First-principles data

According to RPBE//r2SCAN+rVV10, a neutral Al atom on Ge's site in clean Ge(001)-2×1 at an in-plane strain of −3.0% (1.20 nm² cell) (remark: r2SCAN+rVV10 missed its lab check) has a ΔE(9→6), negative when favorable of -0.02 eV.

According to HSE06 ΔSCF on r2SCAN+rVV10 geometries, a Si atom (in SiH3; bonded to 3 H, and to N of the surface) of reacted SiH4 (split into SiH3 (on N) and H (on Si)) on bare β-Si3N4(10-10) (coverage 0.76 per nm²) (remark: not checked against measurements; other products may be lower) has a Si 2p3/2 binding energy shift relative to Si bonded to 4 H in gas-phase SiH₄ of -0.56 eV.

According to RPBE//rev-vdW-DF2, H₂O adsorbed on C₆H₆-precovered Mo(321) with 1.2 C₆H₆ per nm² (1.67 nm² cell) (remark: the same calculation in rev-vdW-DF2 missed its lab check on clean surfaces) has an E_ads (negative if bound) of -0.51 eV.

According to r²SCAN, an isolated 1.12 nm thick (110) slab of Mo₃Si (No. 223) (13 atomic layers, both faces Si-terminated) has a N(EF) of 0.497 states/(eV atom).

According to RPBE, Cl diffusion along the coincidence interface of Cu(111) with bcc Ta(110) (matched at 14:10 surface cells, rotated by 10.2°, Ta strained by 3.1% and -2.7%) (remark: the same calculation in r2SCAN missed its lab check; an idealized interface) has a relative stability of substitutional Cl (energy above the lowest-energy Cl state there) of 0.24 eV, a ΔE(Cl_Cu–V_Cu) vs. the lowest-energy Cl configuration there of 0.00 eV and an excess energy of interstitial or interstitialcy Cl over the most favorable Cl state there of 0.26 eV.

According to PBEsol on HSE06 geometries, a substitutional Co impurity at the Al site in α-Al₂O₃ (charge -1, spin 3/2, about C3 symmetry, nucleus: Al with 6 O at 1.81 to 1.98 Å, 3.57 Å from the atom with the most spin, mean of 3 alike) has a quadrupole coupling constant CQ(²⁷Al) of -3.66 MHz and a spin-up minus spin-down electron count in the atom's Voronoi cell of 0.002 electrons.

According to r²SCAN, an In atom (bonded to 6 O; 2.83 Å from the defect) at interstitial H (charge -1; as a hydroxyl; nearest metals In at 2.4 Å, In at 2.5 Å, Zn at 2.6 Å, In at 2.7 Å and In at 2.8 Å) in amorphous InZnO_x (In/Zn = 2/1) (remark: not checked against measurements; a learned potential made the glass; it may ionize in a larger cell; metals trap two of the electrons, and in HSE06 such forms are almost never as stable as charge +1; includes a lasting rearrangement of the glass; without the cell's charged background, about 0.2 eV higher per unit of positive charge; with the core hole its sign may differ) has an In 1s binding energy shift without final-state effects, relative to the In average in the defect-free film of 0.07 eV and an initial-state ΔBE(In 1s) vs. the same atom without the defect of -0.02 eV.

At the HSE06 on r2SCAN geometries level, an O atom (bonded to 2 In and 1 Ga; 3.19 Å from the defect) at an O vacancy with one H 2.1 Å away (charge -1; as H on metal; the missing O was bonded to 1 In, 1 Ga and 1 Zn; the metals nearest to the vacant site are Zn at 1.5 Å, Ga at 1.6 Å, In at 2.4 Å, Ga at 3.1 Å and Zn at 3.3 Å) in non-crystalline In–Ga–Zn oxide with [In]:[Ga]:[Zn] = 1:3:2 (remark: such values missed their lab check; a learned potential made the glass; the structure isn't a minimum in HSE06; metals trap two of the electrons, and in HSE06 such forms are almost never as stable as charge +1) shows a ¹⁷O NMR quadrupolar coupling parameter C_Q of 5.24 MHz.

At the HSE06 on r2SCAN+rVV10 geometries level, rock salt-type AlN:Nd (4.17% of cations) (stress-free, one quasi-random Al46Nd2N48 cell) (remark: the same calculation in r2SCAN+rVV10 missed its lab check) shows an E − Ewz of 389.0 meV per formula unit.

At the r²SCAN level, an O atom (bonded to 3 Ga; 2.79 Å from the defect) at an O vacancy holding one H (charge +1; as H on metal; the missing O was bonded to 3 Ga; nearest metals Ga at 1.9 Å, Ga at 1.9 Å, Ga at 2.2 Å, Ga at 3.2 Å and Ga at 3.4 Å) in amorphous Ga2O3 (remark: not checked against measurements; a learned potential made the glass; without the cell's charged background, about 0.2 eV higher per unit of positive charge; with the core hole its sign may differ) shows an O 1s binding energy shift without final-state effects, relative to the O average in the defect-free film of 0.16 eV and an initial-state ΔBE(O 1s) vs. the same atom without the defect of -0.01 eV.

According to transition-state theory on HSE06-D3(BJ)//r2SCAN+rVV10, the etch step CH2F2(g) → CH2F (on 1 As) + F (on 1 In) (CH2F2 breaking its C-F bond) on InAs(110) (clean surface) (1.57 nm² cell) (remark: not checked against measurements) has a base-10 logarithm of the reaction rate in s⁻¹ per unoccupied site, starting from the gaseous reactant at 1 Torr and 25 °C of -11.7, a base-10 logarithm of the reaction rate in s⁻¹ per unoccupied site, starting from the gaseous reactant at 1 Torr and 250 °C of -5.9, a base-10 logarithm of the reaction rate in s⁻¹ per unoccupied site, starting from the gaseous reactant at 1 Torr and 600 °C of -2.6, a log10(k/s⁻¹) for barrier crossing from the adsorbed state at 25 °C of -6.1, a log10(k/s⁻¹) for barrier crossing from the adsorbed state at 250 °C of 1.6 and a log10(k/s⁻¹) for barrier crossing from the adsorbed state at 600 °C of 5.8.

According to DD-r2SCAN, Zn on In's site in bixbyite In2O3 (Ia-3) (on the In site with 6 O neighbours at a mean 2.19 Å, net spin 1 μB at charge 0 and 0 μB at charge -1, in a metastable form at charge 0) (remark: the same atoms are lower as another defect; the host also self-traps holes; such barriers missed their lab check, and real ones can be far lower) has a Marcus barrier height for hole trapping at the defect with charge -1 of 0.02 eV.

At the r2SCAN ΔSCF on r2SCAN+rVV10 geometries level, a Ti atom (bonded to 4 I, and to O of the surface) of intact adsorbed TiI4 on hydroxylated (1̄11) surface of monoclinic HfO₂ with 2.3 terminal and 2.3 bridging OH groups per nm² (coverage 0.76 per nm²) (remark: its lab check passed, but had no case like this; its calibration, in a metal, may not carry over; a bond of the surface opens; less sure, as electrons probably drifted into a level that the hole pulls down; less sure for a transition metal in a compound) shows a binding energy Eb of the titanium 2p3/2 level with respect to the vacuum level of the surface without adsorbates (calibrated to one measured line) of 462.21 eV.

According to PBE0-D3(BJ)/SMD//B3LYP-D4, HF₂⁻ attack on the Si-O bond of Si(OH)₂-O in the Si(OH)₂O(SiH₂O)₄ ring, a cluster model of SiO₂, in water (3 further explicit waters, etchant at 1 mol/L, associative path) (remark: this method missed its lab check) has a ΔG(INT) vs. separated reactants (adduct, 25 °C) of 22.7 kJ/mol.

According to HSE06, a substitutional Os impurity at the Ga site in zincblende GaAs (charge 0, spin 1/2, about C3v symmetry, nucleus: Ga with 4 As at 2.45 to 2.46 Å, 4.09 Å from the atom with the most spin, mean of 3 alike) (remark: sensitive to the k-mesh) has a spin-up minus spin-down electron count in the atom's Voronoi cell of 0.036 electrons, a s-orbital spin population in the atom's PAW sphere of 0.014 electrons, a p-projected spin magnetization within the atom's PAW sphere of 0.017 electrons and an atomic d spin population ρd (PAW sphere) of 0.003 electrons.

At the LDA level, a bilayer of ZrSSe (S-Zr-Se from the bottom) on HfSe2 sliding from AbC AcB to AbC BaC stacking (sites lettered from the bottom, anions in capitals, strained to a common lattice) (remark: not checked against measurements; rough, as the gap is nearly or fully closed) shows a change in the electrostatic potential step (top vacuum minus bottom vacuum) of -139.8 mV, an out-of-plane 2D switchable polarisation (magnitude of ΔPz/2) of 0.619 pC/m, an interlayer sliding barrier, starting from the AbC BaC stacking of 13.64 meV per unit cell, an areal sliding energy barrier out of AbC BaC stacking of 1.172 meV Å⁻², an interlayer sliding barrier, starting from the AbC AcB stacking of 8.28 meV per unit cell and a peak sliding shear stress from the AbC BaC stacking configuration of 253 MPa.

According to optB86b-vdW, a bilayer of MoSiGeN4 (N-Ge-N-Mo-N-Si-N from the bottom) on MoSiGeN4 (N-Si-N-Mo-N-Ge-N from the bottom) sliding from AbBcBbA BcCaCcB to AbBcBbA CaAbAaC stacking (sites lettered from the bottom, anions in capitals) (remark: the same calculation in r2SCAN+rVV10 missed its lab check) has a shear DW width (FK model) of 6.79 nm.

At the PBEsol on rescaled r2SCAN geometries level, interstitial P (Pᵢ) diffusion in Ru₂Al₃ (No. 139) (remark: not checked against measurements) shows a classical energy barrier to three-dimensional migration (no ZPE) of 2.41 eV and an activation energy for three-dimensional migration including r2SCAN zero-point energy of 2.39 eV.

At the HISS level, a complex of a substitutional W impurity at the In site and a substitutional F impurity at the O site in InGaZnO₄ (No. 10) (with its cations ordered, on the In site with 6 O neighbours at a mean 2.19 Å and the O site with 1 Ga + 3 In neighbours at a mean 2.15 Å, net spin 1 μB at charge +3 and 2 μB at charge +2) (remark: the pair isn't bound at some charges; such values missed their lab check) shows an E_abs for electron photoemission to the conduction band from q = +2 (vertical) of 2.37 eV and a vertical transition energy for radiative hole capture, initial charge state +2 of 1.67 eV.

At the r²SCAN level, interstitial vanadium diffusion in MoSi₂ (No. 139) shows a magnetic moment of V at the transition state of 0 μB, a relaxation volume at the saddle point of 22.6 Å³, a minimum V-Si distance at the transition state of 2.06 Å and a minimum V-Mo distance at the transition state of 2.40 Å.

At the binary-encounter-Bethe (BEB) theory on G0W0 levels//ωB97X-D3(BJ) level, gaseous Sb(OMe)3 (name: trimethoxoantimony) (remark: not checked against measurements) shows an electron-impact TICS at 12 eV of 0.632 Å², an electron-impact TICS at 15 eV of 2.29 Å², an electron-impact TICS at 20 eV of 6.21 Å², an electron-impact TICS at 30 eV of 12.1 Å², an electron-impact TICS at 50 eV of 17.3 Å² and an electron-impact TICS at 70 eV of 18.6 Å².

At the optB88-vdW//rev-vdW-DF2 level, the reaction Ru(dmbd)* → Ru(CH3C(CH)C(CH2)CH3)* + H* on Ru/Si-terminated CsCl-type RuSi(110) precovered with 14.4 Si per nm² (0.97 nm² cell, dmbd: 2,3-dimethylbutadiene) (remark: this method puts whole depositions too far uphill; the surface itself rearranges; an adsorbed state may be short-lived) shows an energy change of the surface reaction, each species adsorbed on its own of 0.47 eV.

At the r²SCAN level, In-site Fe at the 30° P-core Shockley partial in InP (No. 216) (Burgers vector 1/6⟨112⟩, line along ⟨110⟩, glide plane (111), core structure: glide set, with its core atoms paired along the line, one defect per 16.7 Å of line) (remark: not checked against measurements; includes the potential of a charged line, which depends on the cell) shows a charge transition level ε(0/-1) at the dislocation core, relative to the bulk VBM of 0.57 eV.

At the LAK with a full core hole on r2SCAN geometries level, an O atom (of a hydroxyl; neighbours In at 2.23 Å (which has 6 O), In at 2.26 Å (5 O), In at 2.40 Å (6 O); H at 0.984 Å; 0.98 Å from the defect) at interstitial H (charge +1; as a hydroxyl; nearest metals Ga at 2.5 Å, In at 2.6 Å, In at 2.6 Å, In at 2.8 Å and Zn at 3.2 Å) in amorphous In-Ga-Zn oxide (In:Ga:Zn = 2:3:1) (remark: such values missed their lab check; a learned potential made the glass; includes a lasting rearrangement of the glass) shows an O K-edge absorption onset shift relative to the same atom without the defect of 2.62 eV and an O K-edge XAS centroid shift vs. the same atom in the defect-free structure of 0.58 eV.